DFT results

We ran HSE06+D3 on AgNCO (P2₁/m, no. 11) (remark: doubtful) and found that its m_h* (harmonic average over directions) is 1.464 m0.
We ran rev-vdW-DF2 on MoTiS₄ (P6̄m2, no. 187) (biaxial ε_∥ = -1%, (0001) plane) and found that its density of states within about 0.2 eV of the Fermi energy is 0.245 states/eV per atom, its strain energy per atom is 3.018 meV per atom and its half-trace of the in-plane stress tensor (compression negative) is -2.452 GPa.
We ran MGGAC on W₃V₃Sb₂ (R32, no. 155) and found that its density of states within about 0.2 eV of the Fermi energy is 0.628 states/eV per atom.
We ran DFT-HSE06 on Ru₄MoHf₅ (P4/mmm, no. 123) and found that its ΔE_f is -0.8 eV per atom.